Computed values

| crystal | symmetry | case | theory | remark | result |
|---|---|---|---|---|---|
| In2PSb | #160 | silicon at the phosphorus position, 25% Si substitution | LDA | - | N(E) within ~0.4 eV of EF 0.188 states/eV per atom |
| cubic niobium nitride | - | - | PBE | - | N(E) within ~0.4 eV of EF 0.545 states/eV per atom |
| WIrO4 | #65 | neutral iridium on the tungsten site, 24-atom supercell | TPSS | - | N(E) within ~0.4 eV of EF 0.328 states/eV per atom |
| TaNb2VO8 | #2 | - | PBE | - | N(E) within ~0.4 eV of EF 0.477 states/eV per atom; spin polarization near the Fermi level 37.29 %; largest on-site spin moment 2.072 μB |
| CuZnS2 | #156 | neutral copper on the zinc site, +2% biaxial strain in the (0001) plane, 36-atom supercell | r²SCAN | - | N(E) within ~0.4 eV of EF 0.557 states/eV per atom |
| ZrTa5C6 | P-3m1 | Se substituting for C (site 1 of 3), 1 in 24 | PBEsol | - | N(E) within ~0.4 eV of EF 0.276 states/eV per atom |
| WMo2ReS8 | #44 | - | GFN1-xTB (tight binding) | doubtful: it relaxed to a cell whose proportions differ from the given one's by over 8% | N(E) within ~0.4 eV of EF 0.241 states/eV per atom |
| cubic Laves phase yttrium dialuminide | - | neutral interstitial oxygen atom, 48-atom supercell | PBE | doubtful: the average over energy may be far from the value at the Fermi level itself, and can even change the other way | N(E) within ~0.4 eV of EF 0.478 states/eV per atom |
| Ba3Au2 | #148 | neutral barium vacancy (4-fold site), 30-atom supercell | PBE | - | N(E) within ~0.4 eV of EF 0.744 states/eV per atom |
| Co2ZrSi2 | #139 | - | r²SCAN | - | N(E) within ~0.4 eV of EF 0.487 states/eV per atom |
| cubic rhenium trioxide | #221 | neutral rhenium vacancy, 32-atom supercell | LDA | doubtful | N(E) within ~0.4 eV of EF 0.302 states/eV per atom |
| WVS4 | #187 | - | PBE | - | N(E) within ~0.4 eV of EF 0.302 states/eV per atom; spin polarization near the Fermi level -18.67 %; largest on-site spin moment 0.633 μB |
| LaRhSi3 | #107 | palladium at the rhodium position, 20% Pd substitution | LDA | - | N(E) within ~0.4 eV of EF 0.339 states/eV per atom |
| niobium diselenide | - | phosphorus at the selenium position in a sheet, with 7.14% phosphorus and +0.5% equibiaxial strain in the sheet plane | PBEsol | doubtful: the average over energy may be far from the value at the Fermi level itself, and can even change the other way | N(E) within ~0.4 eV of EF 0.521 states/eV per atom |
| Ti2NbMoN4 | #156 | - | PBE | - | N(E) within ~0.4 eV of EF 0.547 states/eV per atom |
| TaMoTe2Se2 | - | atomically thin sheet | WC | doubtful | N(E) within ~0.4 eV of EF 0.546 states/eV per atom |
| NbWMo2S8 | #156 | neutral tungsten on the molybdenum site (site 2 of 2), 36-atom supercell | PBE+D3(BJ) | doubtful | N(E) within ~0.4 eV of EF 0.187 states/eV per atom |
| Y2AlSi2 | Immm | Ga substituting for Si, 6.25% Ga | r2SCAN+rVV10 | - | N(E) within ~0.4 eV of EF 0.421 states/eV per atom |
| MgCo2 | #194 | nickel at the cobalt position (site 2 of 2), substitution level 1/24 | PBEsol | - | N(E) within ~0.4 eV of EF 1.124 states/eV per atom; spin polarization near the Fermi level -47.81 %; total magnetization of the cell 27.98 μB; largest on-site spin moment 1.338 μB |
| FePtNi6 | P4/mmm | neutral Ni vacancy (next to 8 Ni and 4 Pt), 32-atom cell | PBEsol | - | N(E) within ~0.4 eV of EF 1.176 states/eV per atom; spin polarization near the Fermi level -50.62 %; total magnetization of the cell 27.71 μB; largest on-site spin moment 2.795 μB |
| TaWS4 | #164 | - | rev-vdW-DF2 | - | N(E) within ~0.4 eV of EF 0.332 states/eV per atom |
| Ta2Nb3N5 | #187 | titanium at the tantalum position, substitution level 1/8 | PBE | doubtful | N(E) within ~0.4 eV of EF 0.163 states/eV per atom |
| FeIr2Ni4Ge | #47 | (100) biaxial strain ε∥ = -0.5%, ordered-cell indexing | PBE | - | N(E) within ~0.4 eV of EF 0.905 states/eV per atom; spin polarization near the Fermi level -16.73 %; largest on-site spin moment 2.863 μB |
| Co2NiAl | #139 | platinum at the nickel position, substitution level 1/8 | PBEsol | - | N(E) within ~0.4 eV of EF 1.174 states/eV per atom; spin polarization near the Fermi level -52.65 %; largest on-site spin moment 1.151 μB |